Simulation summary

Formula, Symmetry, Functional, Result
Ga9Co2La3, #71, r2SCAN, avg. Bader vol. (La) 21.6 Å3; avg. Bader vol. (Co) 15.7 Å3; avg. Bader vol. (Ga) 18.9 Å3
YCo4Ge6, I-42m, r2SCAN, ε_2 at 0.5 eV excluding the intraband (Drude) term 32; ε_2 at 0.75 eV excluding the intraband (Drude) term 19; ε_2 at 1 eV excluding the intraband (Drude) term 8.4; ε_2 at 1.25 eV excluding the intraband (Drude) term 7.4; ε_2 at 1.5 eV excluding the intraband (Drude) term 13; ε_2 at 2 eV excluding the intraband (Drude) term 22
Zn8CuPt2, #71, r2SCAN, enthalpy of formation -0.30 eV atom⁻¹
CoSr2O3Cl, #11, r2SCAN+U shifted to the HSE06 gap, "index of refraction at 589 nm almost perpendicular to the ab-plane 2.02; refractive index n along [010] at λ = 589 nm 2.12; n (λ = 589 nm, E at 6° to a) 2.21"
Ti9In3O2, C2, r2SCAN, mean atomic volume 15.7 Å^3/atom
UBa3Tl2O9, #164, r2SCAN, enthalpy of formation -2.45 eV atom⁻¹
CuHfSi2, #129, r2SCAN, avg. Bader vol. (Hf) 13.5 Å3; avg. Bader vol. (Cu) 12.2 Å3; avg. Bader vol. (Si) 17.3 Å3
ScNi15Zn4, P4/mmm, r2SCAN, avg. Bader vol. (Sc) 9.1 Å3; avg. Bader vol. (Ni) 11.7 Å3; avg. Bader vol. (Zn) 10.5 Å3